Task: estimate the optB88-vdW//rev-vdW-DF2 result for AlH(CH$_3$)$_2$I adsorbed on the Al-terminated θ-CuAl$_2$(001) surface (remark: the same calculation in rev-vdW-DF2 missed its lab check).
Answer: formation energy (against Al(s), CH4(g), HI(g) and H2(g)) -1.76 eV

Task: estimate the PW6B95-D3(BJ)//ωB97X-D3(BJ) result for the protonolysis reaction Zn(C$_2$H$_5$)$_2$ + HN(CH$_3$)$_2$ → Zn(N(CH$_3$)$_2$)(C$_2$H$_5$) + C$_2$H$_6$ in the gas phase (remark: the same calculation in ωB97M-V missed its lab check on activation energies).
Answer: activation enthalpy at 298 K (from separated reactants, singlet path) 92.6 kJ/mol

Q: What does rev-vdW-DF2 give for SiBr$_2$Cl adsorbate on NbSi$_2$(10$\bar{1}$2), Si-terminated (remark: this method missed its lab check; some starts fell apart, so it may be short-lived)?
A: The formation energy (against HCl(g), SiH4(g), HBr(g) and H2(g)) is -3.45 eV.

Task: estimate the a mean-field microkinetic model on rev-vdW-DF2 (worse than guessing on published processes) result for thermal ALD of RhAl on Al/Rh-terminated RhAl(110) from Rh(CH2CHCH2)3, then Al(CH3)3, then H2 (doses: 10 Pa for 2 s then 100 Pa for 10 s then 100 Pa for 10 s, with 5 s purges) (remark: this model missed its lab check; the model has no sink for the precursor's carbon, so any that stays limits growth; self-limited growth, with solid C favoured).
Answer: net Al growth per cycle (200 °C) 1.4 atoms/nm² and net Rh growth per cycle (200 °C) 1.6 atoms/nm²

Q: What does scalar-relativistic ωB97M-V give for an isolated pair of neutral Zn and Os atoms (lowest electronic state found, relative to the separate atoms) (remark: not checked against measurements)?
A: The interaction energy (0.8 Å apart) is 447.3 eV and the interaction energy (0.9 Å apart) is 267.9 eV.

Q: What does ωB97X-D3(BJ) give for the gas-phase oxidative addition Ir(C2H4)(acac) + H2O → IrH(C2H4)(acac)(OH) (acac: acetylacetonate)?
A: The activation entropy at 298 K and 1 bar (from separated reactants, singlet path) is -157.7 J/(mol K) and the zero-point contribution to the activation enthalpy (from separated reactants, singlet path) is 1.9 kJ/mol.

Task: estimate the r²SCAN result for an In atom (bonded to 6 O; 3.31 Å from the defect) at interstitial H (charge -1; as a hydroxyl; nearest metals In at 2.6 Å, In at 2.6 Å, In at 3.2 Å, Ga at 3.2 Å and In at 3.3 Å) in amorphous InGaO_x (In/Ga = 3/1) (remark: not checked against measurements; a learned potential made the glass; it may ionize in a larger cell; metals trap two of the electrons, and in HSE06 such forms are almost never as stable as charge +1; without the cell's charged background, about 0.2 eV higher per unit of positive charge; with the core hole its sign may differ).
Answer: initial-state In 1s binding-energy shift (relative to its element's mean in the defect-free film) -0.50 eV and initial-state In 1s binding-energy shift (relative to the same atom without the defect) 0.09 eV

Task: estimate the r2SCAN+rVV10 result for the reaction Si-O + H2 → Si-H + H-O of one molecule with one Si-O bond in amorphous SiO2 (at one 1.64 Å bond picked for a low product, with the attacked Si bonded to 4 O, and the leaving O to 2 Si at an angle of 157° to the bond, with the molecule beside it, before it reacts) (remark: a learned potential made the glass).
Answer: distance from the attacked Si to the leaving O 1.64 Å, distance from the attacked Si to the molecule's attacking H 2.85 Å, distance from the molecule's attacking H to the transferred H 0.74 Å and distance from the leaving O to the transferred H 3.17 Å

Task: estimate the binary-encounter-Bethe (BEB) theory on Hartree-Fock orbitals with an ωB97M-V threshold result for gaseous AlCl2(OMe) (name: dichloro(methoxo)aluminium) (remark: not checked against measurements).
Answer: total electron-impact ionization cross section at 12 eV 0.175 Å², total electron-impact ionization cross section at 15 eV 1.36 Å², total electron-impact ionization cross section at 20 eV 4.31 Å², total electron-impact ionization cross section at 30 eV 8.50 Å², total electron-impact ionization cross section at 50 eV 12.0 Å² and total electron-impact ionization cross section at 70 eV 12.8 Å²

Task: estimate the transition-state theory on r2SCAN+rVV10 result for the reaction Hf(OiPr)4 → Hf(OiPr)3* + OiPr* (Hf(OiPr)4 = tetraisopropoxohafnium) on wurtzite CoO(0001) with 5.7 bridging OH per nm² (a model of native cobalt oxide) (1.40 nm² supercell, gas pressure 10 Pa) (remark: this method missed its lab check on sticking probabilities; includes a rearrangement of the surface; the product can fall back, so it assumes a further step that takes 1 s; the saddle may be that of another motion; with estimated vibrations).
Answer: log10 of the net rate per site in s⁻¹, ignoring competing reactions (150 °C) -5.1, log10 of the net rate per site in s⁻¹, ignoring competing reactions (250 °C) -4.1, log10 of the net rate per site in s⁻¹, ignoring competing reactions (350 °C) -3.4 and log10 of the net rate per site in s⁻¹, ignoring competing reactions (450 °C) -3.0

Q: What does PBEsol + defect scattering theory give for Hf on Si's site in CoSi2 in Fm-3m (remark: not checked against measurements)?
A: The residual resistivity in the dilute limit is 13.4 μΩ cm per at.%.

Task: estimate the LAK on r2SCAN geometries result for an O atom (bonded to 3 Ga at 1.86 to 1.90 Å) (the 3rd highest in coupling of 3 such) in amorphous Ga-Zn oxide (Ga:Zn = 5:1) (defect-free, quenched sample 2) (remark: such values missed their lab check; a learned potential made the glass).
Answer: quadrupole coupling C_Q of ¹⁷O 4.29 MHz

Task: estimate the ωB97X-D3(BJ) result for gaseous NO3 (name: the neutral radical of the nitrato ligand).
Answer: harmonic wavenumber (mode 1 of 6 in ascending order) 362 cm-1, harmonic wavenumber (mode 2 of 6 in ascending order) 478 cm-1, harmonic wavenumber (mode 3 of 6 in ascending order) 806 cm-1, harmonic wavenumber (mode 4 of 6 in ascending order) 808 cm-1, harmonic wavenumber (mode 5 of 6 in ascending order) 1151 cm-1 and harmonic wavenumber (mode 6 of 6 in ascending order) 1640 cm-1

Q: What does rev-vdW-DF2 give for the MnP-type RhSi(011) slab with one Br-for-Si substitution 4.2 Å from its Si-terminated surface (indexed with b < a < c) (remark: a whole plane shifted sideways, so it may depend on the slab's size)?
A: The height of Br above the clean surface's top atoms is -4.16 Å, the displacement of Br from the lattice site is 0.28 Å, the distance from Br to the nearest Rh is 2.54 Å, the distance from Br to the nearest Si is 2.90 Å, the Bader charge of Br is -0.20 e and the largest displacement of a host atom is 0.46 Å.

Task: estimate the r²SCAN result for a Ga atom (with a share of the trapped electrons; neighbours O at 1.88, 1.91 and 1.91 Å; nearest metal In at 2.60 Å; 4.47 Å from the defect) at interstitial H (charge -1; as a hydroxyl; nearest metals Zn at 2.4 Å, In at 2.7 Å, Ga at 2.7 Å, Zn at 2.7 Å and In at 2.8 Å) in amorphous In-Ga-Zn oxide (In:Ga:Zn = 1:3:2) (remark: such values missed their lab check; a learned potential made the glass; metals trap two of the electrons, and in HSE06 such forms are almost never as stable as charge +1; includes a lasting rearrangement of the glass).
Answer: quadrupole coupling C_Q of ⁷¹Ga -12.6 MHz and field-gradient asymmetry η 0.61

Q: What does optB88-vdW//rev-vdW-DF2 give for MoOI$_2$* dissociation to MoI$_2$* + O* at the (110) surface of molybdenum (remark: this method puts whole depositions too far uphill; a bond is so stretched that an adsorbate may be little more than its pieces)?
A: The reaction energy (each species adsorbed separately) is -0.53 eV.

Q: What does LAK + Boltzmann transport with a constant mean free path give for Sn$_2$Ir in Fm$\bar{3}$m (at the r2SCAN equilibrium geometry) (remark: the same calculation in r2SCAN missed its lab check)?
A: The apparent carrier density from the size of the mean Hall coefficient at 295 K is 1.69 ×10²² cm⁻³ and the Hall mobility at 295 K per nm of mean free path is 2.94 cm²/(V s).

Task: estimate the B2GP-PLYP-D3(BJ)//ωB97X-D3(BJ) result for the gas-phase dissociative ionization e⁻ + Ni(EtCp)H → NiH⁺ + EtCp + 2 e⁻ (remark: not checked against measurements).
Answer: thermochemical threshold energy at 0 K 11.23 eV

Task: estimate the r²SCAN result for a free-standing 1.18 nm thick (001) film of NbAs in I41md (8 atomic layers, unlike faces with the top one Nb-terminated, with 8.3 F atoms/nm² adsorbed in an ordered layer on the top face) (remark: not checked against measurements; for the clean film: magnetic here, unlike the bulk, perhaps spuriously).
Answer: adsorption energy per F atom (against ½ F2, negative if bound, without zero-point energy) -4.64 eV

Task: estimate the PBE0-D3(BJ)/SMD//B3LYP-D4 with 12 explicit outer waters result for the aqueous equilibrium [La(H2O)9]³⁺ + F⁻ ⇌ [LaF(H2O)8]²⁺ + H2O (remark: the same calculation in ωB97M-V/SMD missed its lab check; the method's mean absolute error on like measurements is 2.2 log units).
Answer: log10 of the binding constant at 25 °C 3.2

Task: estimate the harmonic transition-state theory on RPBE//rev-vdW-DF2 result for the reaction AlHCl* → AlH* + Cl* on Ir(111) (remark: a bond is so stretched that an adsorbate may be little more than its pieces; the barrier may be far too high, as the path may not begin at the reactant's lowest pose).
Answer: log10 of the forward rate constant in s⁻¹ (200 °C) -4.7, log10 of the forward rate constant in s⁻¹ (300 °C) -1.7 and log10 of the forward rate constant in s⁻¹ (400 °C) 0.5

Task: estimate the transition-state theory on rev-vdW-DF2//r2SCAN+rVV10 result for the reaction FC6H4NH2 → C6H5FN* + H* (by C-H scission) on bare Cu(111) slab (0.88 nm² supercell, gas pressure 10 Pa) (remark: this method missed its lab check on sticking probabilities).
Answer: log10 of the rate constant of the reaction from the adsorbed state in s⁻¹ (250 °C) 0.2

Q: What does RPBE give for diffusion of the Re$_{Ti}$-Va$_{Ti}$ complex in rock-salt TiN (path: the lowest for long-range travel) (remark: a rival form or path lies close; not checked against measurements)?
A: The lowest principal value of the saddle's elastic dipole less the ground state's orientation average (positive if it expands the crystal) is 4.7 eV, the middle principal value of the saddle's elastic dipole less the ground state's orientation average (positive if it expands the crystal) is 8.5 eV and the highest principal value of the saddle's elastic dipole less the ground state's orientation average (positive if it expands the crystal) is 26.9 eV.

Task: estimate the scalar-relativistic r2SCAN result for an isolated neutral La–W atom pair (spin treatment: unrestricted, state: lowest found).
Answer: expectation value of S² (0.4 Å apart) 0.76, expectation value of S² (0.45 Å apart) 0.76, expectation value of S² (0.5 Å apart) 0.76, expectation value of S² (0.6 Å apart) 0.76, expectation value of S² (0.7 Å apart) 8.77 and expectation value of S² (0.8 Å apart) 0.76

Task: estimate the transition-state theory on rev-vdW-DF2//r2SCAN+rVV10 result for the reaction AlEt3 → AlEt2* + Et* (AlEt3 = triethylaluminium) at a full inhibitor layer of (dimethylamino)trimethylsilane (bound by SiMe3(NMe2) → SiC5H14N* + ½ H2; 1.9 per nm²), less one molecule per cell, on bare Ru(0001) (1.57 nm² cell, gas at 10 Pa) (remark: not checked against measurements; with estimated vibrations).
Answer: Arrhenius activation energy of the reaction from the adsorbed state (250 °C) 0.12 eV, log10 of the rate constant of the reaction from the adsorbed state in s⁻¹ (250 °C) 11.9 and log10 of the forward rate per site in s⁻¹, ignoring the reverse reaction (250 °C) 4.3

Q: What does GGA-PBEsol give for Al/Nb co-substituted Pca2₁ ZrO$_2$ (Al on 12.5% of cation sites, Nb on 12.5% of cation sites) (fully relaxed Zr$_{24}$Al$_4$Nb$_4$O$_{64}$ supercell, one special quasi-random structure) (remark: not checked against measurements)?
A: The mean optical permittivity is 5.46.

Q: What does PBEsol (partly with r2SCAN force constants) + T-matrix and Boltzmann transport give for a vacancy on O's site in GaInZnO$_4$ in R3m (1×10^20 uncharged defects per cm³ at O positions with 1 Ga and 3 In in the first shell, ordered lattice, mean over all directions) (remark: the same calculation in r2SCAN missed its lab check; the real, disordered material conducts heat much less well; a lower structure may have been missed; this charge state may not be the stable one)?
A: The lattice thermal conductivity at 200 K is 24.6 W/(m K), the lattice thermal conductivity at 400 K is 12.0 W/(m K) and the lattice thermal conductivity at 600 K is 8.07 W/(m K).

Task: estimate the r²SCAN result for tetragonal (P42/nmc) HfO2 with N on 3.12% of the anion sites and compensating vacancies on 1.56% of the O sites (clamped to the polar phase's (111) plane at -2% biaxial strain, in its own lowest orientation, Hf32O61N2 cell) (remark: the same calculation in r2SCAN+rVV10 missed its lab check; the tetragonal cell is distorted, and is tetragonal only on average).
Answer: mean static permittivity (at fixed strain) 39.2, static permittivity normal to the film (at fixed strain, with its fourfold axis at about 55° to the film's normal) 45.5, lowest principal static permittivity (at fixed strain) 18.9, middle principal static permittivity (at fixed strain) 36.6 and highest principal static permittivity (at fixed strain) 62.2

Q: What does HISS give for regular Si–O bond near the interface between amorphous SiO$_2$ and amorphous HfO$_2$ on top of it (1.3 Å into the amorphous SiO2 from interface 1, total charge 0, reaction: Si-O + a free H atom → Si• + H-O) (remark: one path at one site in one model; the bonds that change differ from those named; the path may cross electronic states; an end point may not be fully relaxed; more than one step, with one saddle converged; not checked against measurements)?
A: The energy of the transition state relative to the neutral site alone and a free H atom is 2.25 eV.

Task: estimate the r2SCAN-D4//ωB97X-D3(BJ) result for the gas-phase ion-pair formation e⁻ + SiH3(iBu) → SiH2(iBu)⁺ + H⁻ + e⁻ (remark: not checked against measurements).
Answer: thermochemical threshold energy at 0 K 9.86 eV

Q: What does ωB97M-V//ωB97X-D3(BJ) give for the gas-phase dissociation Pd(OAc)⁻ (rearranged) → Pd + OAc⁻ (remark: not checked against measurements)?
A: The dissociation energy at 0 K is 0.92 eV.

Task: estimate the ωB97M-V//ωB97X-D3(BJ) result for gaseous HfMeCl (name: chloro(methyl)hafnium).
Answer: electronic energy of the triplet relative to the singlet 0.53 eV